Compound & Symmetry & Theory & Ag 4d contribution to N(E$_{F}$) in states per eV per Ag atom & Ga 4s contribution to N(E$_{F}$) in states per eV per Ga atom & Ga 4p contribution to N(E$_{F}$) in states per eV per Ga atom & Al 3p contribution to N(E$_{F}$) in states per eV per Al atom \\
\hline
Ag2Ga3Al & C2/m & r2SCAN meta-GGA & 0.045 & 0.084 & 0.22 & 0.22 \\